Calculated properties

Within DFT-r2SCAN, Cu7Ag [P-6m2] (-1.5% biaxial strain in the (10-10) plane) is found to have a density of states within about 0.2 eV of the Fermi level of 0.317 states/eV per atom, an energy relative to the unstrained cell of 3.647 meV/atom and a mean in-plane stress, positive in tension of -3.143 GPa.
Ir4YMg [F-43m] was studied in DFT-r2SCAN, where its bulk modulus equals 214 GPa.
Within r2SCAN+D3(BJ), C6H6In2I2Se4 [P-1] (at 1 GPa) is found to have an electron effective mass of 0.62 electron masses.
Within DFT-PBEsol, NaBaHgBi [F-43m] (+1.5% biaxial strain in the (111) plane, other dimensions held) is found to have a calculated smallest direct gap of 0.680 eV.
Within DFT-PBEsol, Al4In2N3As3 [P3m1] is found to have a volume of 17.7 Å³ per atom.
Within rVV10, C3Cl3BrN2S3 [P21/m] is found to have an electron effective mass of 3.04 electron masses.
Within MACE-MPA-0 (machine-learned potential), Y5ScAl2O2 [Amm2] is found to have a bulk modulus of 71 GPa.
Within DFT-r2SCAN, Cd3HgTeSe3 [R3m] is found to have a volume of 30.6 Å³ per atom.